Computed values

monoclinic Tl₂NpF₆ (C2/c, #15) / r2SCAN / bulk modulus B_0: 41 GPa
tetragonal W₃P (I-42m, #121) / r2SCAN / bulk modulus B_0: 309 GPa
La2AlGe2 (C2/c) / r2SCAN / bulk modulus B_0: 71 GPa
angelellite (Fe₄O₃(AsO₄)₂) / r2SCAN+U / bulk modulus B_0: 131 GPa
brownmillerite Sr2In2O5 (Ima2) / r2SCAN+rVV10 / bulk modulus B_0: 114 GPa
monoclinic Na₂UTiO₆ (P2₁/c, #14) / r2SCAN / bulk modulus B_0: 114 GPa
KAlTe2 (I4/mcm) / r2SCAN / bulk modulus B_0: 21 GPa
orthorhombic RhCuAl₂ (Cmme, #67) / r2SCAN / bulk modulus B_0: 174 GPa
tetragonal RbNi₂S₂ (I4/mmm, #139) / r2SCAN / bulk modulus B_0: 48 GPa
trigonal Ni₂SnSe₃ (P-3m1, #164) / LDA / bulk modulus B_0: 76 GPa
orthorhombic NiPdTe (Pnma, #62) / PBEsol / bulk modulus B_0: 143 GPa
monoclinic TlYP₂Se₆ (P2₁, #4) / r2SCAN / bulk modulus B_0: 24 GPa
tetragonal Ti₄GeSb₂ (I4/mcm, #140) / r2SCAN / bulk modulus B_0: 91 GPa
tetragonal NaTlTe (P4/nmm, #129) / r2SCAN+rVV10 / bulk modulus B_0: 22 GPa
monoclinic Ag₂MgSnS₄ (Pc, #7) / r2SCAN+rVV10 / bulk modulus B_0: 59 GPa
orthorhombic antimony selenoiodide (Pnma, #62) / r2SCAN+rVV10 / bulk modulus B_0: 21 GPa
hexagonal Pt₂Te (P6₃/mmc, #194) / r2SCAN / bulk modulus B_0: 162 GPa
monoclinic Ag₁₆Sn₇MoSe₁₆S₈ (Pm, #6) / r2SCAN+rVV10 / bulk modulus B_0: 48 GPa
orthorhombic Rb₂SrBr₄ (Pbam, #55) / r2SCAN+rVV10 / bulk modulus B_0: 17 GPa
orthorhombic BaO₃ (Aea2, #41) / r2SCAN+rVV10 / bulk modulus B_0: 58 GPa
MgNi3B2 (P6422) / r2SCAN / bulk modulus B_0: 208 GPa
monoclinic ordered MgSnSb₁.₅P₀.₅ (C2, #5) / r2SCAN+rVV10 / bulk modulus B_0: 46 GPa
CrVO4-type vanadium(III) phosphate / r2SCAN+U+rVV10 / bulk modulus B_0: 123 GPa
CuZn2GaS4 (I-4) / r2SCAN / bulk modulus B_0: 82 GPa